DFT results

At the HSE06 on r2SCAN geometries level, an H atom (neighbours Zn at 1.74 Å (which has 3 O), In at 1.94 Å (3 O); nearest O at 3.05 and 3.08 Å) at an O vacancy holding one H (charge 0; as H on metal; the missing O was bonded to 2 In and 2 Zn; nearest metals In at 1.8 Å, In at 2.2 Å, Zn at 2.3 Å, Zn at 2.5 Å and Ga at 4.0 Å) in amorphous InGaZnO4 of low density (5.24 g/cm³) (remark: not checked against measurements; a learned potential made the glass; this form is never the stable one in HSE06) shows a ¹H a_iso of 138 MHz, a ¹H hyperfine interaction along the principal axis of weakest coupling of 135 MHz, a principal ¹H hyperfine coupling constant of intermediate magnitude of 136 MHz and a ¹H A-tensor principal value (largest by absolute value) of 143 MHz.
According to rev-vdW-DF2//r2SCAN+rVV10, Ni(EtCp)2 adsorbed on α-cristobalite SiO2(101) with 4.9 single silanols per nm² (coverage 0.61 per nm², intact) (remark: the same calculation in r2SCAN+rVV10 missed its lab check) has an adsorption energy E_ads (negative = exothermic) of -0.81 eV.